Calculated properties

When a C atom (in C7H6O; bonded to H, O and C, and to O of the surface) of reacted benzaldehyde (inserted into a surface Si-O bond) on dehydrated amorphous SiO₂ surface exposing strained silicon atoms and bearing 1.4 free OH groups per square nanometer (adsorbed at an areal density of 0.69/nm²) is calculated with r2SCAN ΔSCF on r2SCAN+rVV10 geometries (remark: its lab check passed, but had no case like this; one small patch, and a learned potential made the glass; the surface is metastable, as it has a lower form; other products may be lower), the C 1s binding energy (referenced to the vacuum level of the adsorbate-free surface, calibrated to one measured line) is 293.80 eV.